compound & case & functional & Bader charge of the reacting Ga atom at the transition state [e] & Bader charge of the reacting N atom at the transition state [e] \\
\hline
H-covered GaN(0001)-2×2 with N adatoms & reaction H* + H* → H2(g) (recombinative desorption) at an adatom and the nearest rest atom (N-H and Ga-H), 1.05 nm² cell & r2SCAN+rVV10 & 1.57 & -1.43 \\